First-principles data

According to DFT-PBEsol, fluorine grain boundary diffusion in fcc rhodium at the Σ9 (114)[1-10] symmetric tilt GB (remark: the same calculation in r2SCAN missed its lab check) has a substitutional fluorine energy relative to the most stable fluorine state there of 0.00 eV, a relative stability of the F_Rh–V_Rh pair (energy above the most stable F state there) of 0.45 eV and an energy of the F interstitial relative to the lowest-energy F configuration there of 0.47 eV.
According to DFT-r2SCAN, F diffusion in the Cu bulk (remark: this method missed its lab check) has a substitutional fluorine energy relative to the most stable fluorine state there of 0.00 eV, a relative stability of the F_Cu–V_Cu pair (energy above the most stable F state there) of 0.45 eV and an energy of the F interstitial relative to the lowest-energy F configuration there of 0.90 eV.
According to DFT-r2SCAN, F diffusion along the Σ11 (113)[1-10] symmetric tilt grain boundary in bcc Mo (remark: this method missed its lab check) has a substitutional fluorine energy relative to the most stable fluorine state there of 0.64 eV and an energy of the F interstitial relative to the lowest-energy F configuration there of 0.00 eV.